V_O with added N near the a-SiO2/a-InGaZnO4 interface (model 2), 0.4 Å into the amorphous SiO2 from interface 1 | HISS (remark: one site in one model; shallow levels aren't counted) | energetically favored charge state with the Fermi level at the top of the valence band of amorphous InGaZnO4 1 e | q at EF = E_CBM of amorphous InGaZnO4 -1 e